{"formula": "NbS", "sg": "P-6m2", "xc": "rev-vdW-DF2", "density of states within about 0.2 eV of the Fermi level [states/eV per atom]": 0.633, "mean Fermi velocity [10⁵ m/s]": 5.580}
{"formula": "FGaLi2O2", "sg": "P-3m1, #164", "case": "on the lattice of Li2AlO2F", "xc": "DFT-HSE06", "calculated smallest direct gap [eV]": 7.092}
{"formula": "C2GaSnV4", "sg": "P-6m2, #187", "case": "on the lattice of V4GaGeC2", "xc": "DFT-r2SCAN", "lowest optical phonon at the zone centre (negative if imaginary) [cm⁻¹]": 100.7}
{"formula": "BiIn3O16Ta4", "sg": "P1, #1", "xc": "DFT-PBEsol", "volume [Å³/atom]": 12.4}